Calculated properties

According to PBE, fluorite hafnia has a crystallographic density Dx of 10.71 g/cm3. Measurements on HfO2 (Fm-3m) find a density of 10.3 g/cm³ (fluorite, high-temperature phase).
At the PBE+D3(BJ) level, Sn3MgO4 [No. 38] shows a crystallographic density Dx of 5.328 g/cm3, an average nearest-neighbor distance of 2.111 Å, a lattice parameter a of 3.906 Å, a b-axis lattice constant of 7.546 Å, a c-axis length of 9.398 Å and a mean bond length between the Mg site and its 4 nearest neighbours of 2.008 Å.
At the PBEsol level, NbSi4C5 [No. 156] shows a crystallographic density Dx of 3.987 g/cm3, an average nearest-neighbor distance of 1.910 Å, a lattice parameter a of 3.118 Å, a c-axis length of 13.13 Å and a mean bond length between the Nb site and its 4 nearest neighbours of 2.066 Å.
According to PBEsol, CoRuNi2Ge4 [No. 6] has a crystallographic density Dx of 8.787 g/cm3, an average nearest-neighbor distance of 2.358 Å, a lattice parameter a of 5.557 Å, a b-axis lattice constant of 3.180 Å, a c-axis length of 6.074 Å and a conventional unit cell angle β of 90.31 deg.
According to PBE, In3Al2As3P2 [No. 160] has a crystallographic density Dx of 4.403 g/cm3, an average nearest-neighbor distance of 2.518 Å, a lattice parameter a of 4.176 Å, a c-axis length of 51.33 Å and a mean bond length between the P site and its 4 nearest neighbours of 2.522 Å.
According to PBE, Ti3NiSi8 [No. 221] has a crystallographic density Dx of 3.537 g/cm3, an average nearest-neighbor distance of 2.356 Å, a lattice parameter a of 5.853 Å and a mean bond length between the Ti site and its 8 nearest neighbours of 2.637 Å.
At the PBE level, KLiTa2O6 [No. 65] shows a crystallographic density Dx of 6.583 g/cm3, an average nearest-neighbor distance of 2.143 Å, a lattice parameter a of 7.955 Å, a b-axis lattice constant of 8.000 Å, a c-axis length of 3.995 Å and a mean bond length between the K site and its 8 nearest neighbours of 2.786 Å.
At the PBEsol level, BAl7N8 [No. 8] shows a crystallographic density Dx of 3.290 g/cm3, an average nearest-neighbor distance of 1.791 Å, a lattice parameter a of 9.779 Å, a b-axis lattice constant of 6.103 Å, a c-axis length of 5.273 Å and a conventional unit cell angle β of 90.08 deg.
At the PBE level, LiBaBi [P-6m2] shows a crystallographic density Dx of 5.747 g/cm3, an average nearest-neighbor distance of 3.140 Å, a lattice parameter a of 4.917 Å, a c-axis length of 4.874 Å and a mean bond length between the Bi site and its 3 nearest neighbours of 2.839 Å.
At the PBEsol level, tungsten trisulphide [No. 129] shows a crystallographic density Dx of 3.990 g/cm3, an average nearest-neighbor distance of 2.211 Å, a lattice parameter a of 6.310 Å, a c-axis length of 5.854 Å and an average first-shell bond length around the S site of 2.267 Å.
According to PBE, MgMnSn2H6 [Amm2] has a crystallographic density Dx of 4.416 g/cm3, an average nearest-neighbor distance of 1.703 Å, a lattice parameter a of 5.448 Å, a b-axis lattice constant of 3.212 Å, a c-axis length of 13.87 Å and a mean bond length between the Mn site and its 4 nearest neighbours of 1.698 Å.
At the r2SCAN level, GaCu2 [No. 139] shows a crystallographic density Dx of 8.680 g/cm3, an average nearest-neighbor distance of 2.536 Å, a lattice parameter a of 3.050 Å and a mean bond length between the Ga site and its 10 nearest neighbours of 2.578 Å.